Calculated properties

formula & space group & case & method & remark & result \\
\hline
an adlayer of CH3O on Si-terminated PtSi(011) (axes b < a < c) & - & 1.58 nm² cell & rev-vdW-DF2 & the surface itself rearranges; at best metastable in rev-vdW-DF2; may be far too high, as forms that rebuild the surface were set aside & work function of the adsorbate-covered surface at 8.9 per nm² 3.40 eV; mean atoms-in-molecules (Bader) net charge per adsorbate at 8.9 per square nanometre -0.81 e \\
isolated Cu adatom on Mo(110) whose top layer contains Co at a fraction of 1/4 & - & - & transition-state theory on PBEsol & not checked against measurements; the added element's arrangement is assumed & hop frequency per pathway in the easiest direction at 25 °C 740 s⁻¹; hop frequency per pathway in the easiest direction at 100 °C 62000 s⁻¹; hop frequency per pathway in the easiest direction at 250 °C 9.7e+06 s⁻¹; hop frequency per pathway in the easiest direction at 400 °C 1.6e+08 s⁻¹ \\
amorphous Si40O40N18C10H14 cell representing SiOCN with 11 at.% H & - & one Cl2 molecule, at rest in the lowest-energy site of one cell, centered 2.32 Å from the nearest atom of the pristine glass, shortest contact Cl–H 2.40 Å & r2SCAN+rVV10 & the glass is a bond-switching model; for the intact gas, which may also react with the glass & largest harmonic wavenumber of the guest species with the host immobilized 490 cm^-1; ω_harm of the guest (2nd highest mode, fixed host) 180 cm^-1; guest harm. vib. freq. (3rd highest, glass fixed) 120 cm^-1; 4th highest harmonic frequency from the guest-only partial Hessian 90 cm^-1; 5th highest harmonic frequency from the guest-only partial Hessian 80 cm^-1; 6th highest harmonic frequency from the guest-only partial Hessian 70 cm^-1 \\
the gas-phase dissociative electron attachment e⁻ + Fe(CO)3(OH2) → Fe(CO)2(OH2)⁻ (as loosely held pieces) + CO & - & - & ωB97M-V//ωB97X-D3(BJ) & not checked against measurements; a ground state's spin is unsure; spin-contaminated & thermochemical threshold at 0 K 0.64 eV \\
substitutional N on one Si site 0.4 Å below the Si-terminated ZrSi2(021) surface & - & axes c < a < b, N relaxes off the site & r2SCAN+rVV10 on rescaled rev-vdW-DF2 geometries & the same calculation in rev-vdW-DF2 missed its lab check on pure metals & E_form(N_Si) with respect to NH3(g) − 3/2 H2(g) and solid Si 0.53 eV; segregation energy relative to the equivalent site 5.3 Å below the surface (negative if this site is favored) -2.53 eV \\
antipolar o-HfO2 (Pbca) & - & lattice-matched to the polar phase's (001) plane under +1% biaxial strain, in its own preferred orientation by energy & HSE06 on r2SCAN+rVV10 geometries & not checked against measurements & ΔE relative to the polar Pca2_1 film -12.9 meV per formula unit \\
tetragonal (P42/nmc) Hf0.5Zr0.5O2:Sr with Sr at a cation-site fraction of 6.25% and compensating V_O at an O-site fraction of 3.12% & - & coherent with the (111) plane of the polar phase at +2% biaxial strain, in its own most stable orientation, one SQS supercell (Hf15Zr15Sr2O62) & DFT (PBEsol) & not checked against measurements; the tetragonal cell is distorted, and is tetragonal only on average & mean electronic dielectric constant 5.21 \\
AlN & P63mc & recoiling Al atom, wurtzite structure, bonded to 4 N, 192-atom cell at 0 K, kicked about 3° off [11-20], 33° from pointing at a bonded neighbour, on a line that passes 0.2 Å from the Al atom 3.1 Å ahead, one trajectory after a recoil of 61.6 eV & r2SCAN molecular dynamics & - & potential energy relative to the perfect crystal at 35.64 fs 39.74 eV; potential energy relative to the perfect crystal at 53.53 fs 43.17 eV; potential energy relative to the perfect crystal at 80.51 fs 42.45 eV; potential energy relative to the perfect crystal at 120.18 fs 32.41 eV; potential energy relative to the perfect crystal at 179.93 fs 29.78 eV; potential energy relative to the perfect crystal at 269.91 fs 23.18 eV \\
Co(0001) slab with a NH adsorbate layer & - & A = 0.85 nm² & rev-vdW-DF2 & - & work function of the adsorbate-covered surface at 9.4 per nm² 2.79 eV; mean atoms-in-molecules (Bader) net charge per adsorbate at 9.4 per square nanometre -0.66 e; work function of the adsorbate-covered surface at 11.8 per nm² 2.58 eV; mean atoms-in-molecules (Bader) net charge per adsorbate at 11.8 per square nanometre -0.64 e; work function of the adsorbate-covered surface at 14.1 per nm² 2.31 eV; mean atoms-in-molecules (Bader) net charge per adsorbate at 14.1 per square nanometre -0.61 e \\
LiNbO3 & R3c & LiNbO3-type phase, stretched in the [10-11] direction under uniaxial stress conditions & r2SCAN meta-GGA & this method missed its lab check; the structure may change to another form before the highest stress; in r2SCAN an instability sets in before the peak & ideal tensile strength (ITS, first local maximum in true stress) 11.7 GPa; σ_ideal/E 0.066 \\
dissociation of adsorbed NH2 into NH* and H* on Al-terminated Al3Ta(110) & - & - & harmonic transition-state theory on optB88-vdW//rev-vdW-DF2 & the same calculation in rev-vdW-DF2 missed its lab check on barriers & log10 of the rate constant of the forward reaction in s⁻¹ at 200 °C -0.6; log10 of the rate constant of the forward reaction in s⁻¹ at 300 °C 1.8; log10 of the rate constant of the forward reaction in s⁻¹ at 400 °C 3.5; log10 of the reverse reaction rate per site in s⁻¹ at unit coverages and 300 °C 3.2 \\
gaseous TiH2 & - & name: titanium dihydride & ωB97M-V//ωB97X-D3(BJ) & not checked against measurements; spin-contaminated & vertical electron affinity (VEA) 0.44 eV \\